Calculated properties

Crystal & Space group & System & Functional & Remark & Result \\
\hline
EuPd$_2$Ge$_2$ & P4/nmm & - & PW91 & - & theoretical band gap 0.0 eV \\
Ta$_3$CN$_2$ & Ima2 & - & PBEsol & - & energy of formation -1.0 eV per atom \\
WMoTe4 & Pm & - & r2SCAN+rVV10+SOC & doubtful: it includes the strain energy of another functional's geometry & energy of formation -0.2 eV per atom \\
Sr2BiTaO6 & I4/m & on the lattice of Sr2BiVO6 & PBE & - & mean distance to the nearest neighbour 2.114 Å; mean distance from the Ta site to its 6 nearest neighbours 1.974 Å \\
KMgSb & P4/nmm & (110)-plane biaxial strain: -3% & LDA & - & theoretical band gap 1.2 eV \\
Ba$_2$NbTiO$_6$ & P4/mmm & - & PBEsol & without LO-TO splitting & top optical phonon 593 cm⁻¹ \\
Ti$_2$NbTa$_2$C$_5$ & R3m & -2.25% axial strain in the [0001] direction & r²SCAN & - & density of states within about 0.2 eV of the Fermi level 0.308 states/eV per atom; energy relative to the unstrained cell 8.548 meV/atom; uniaxial stress, positive in tension -11.04 GPa \\
Y$_2$Sc$_5$GaN$_8$ & C222 & - & LDA & - & volume 12 Å³ per atom \\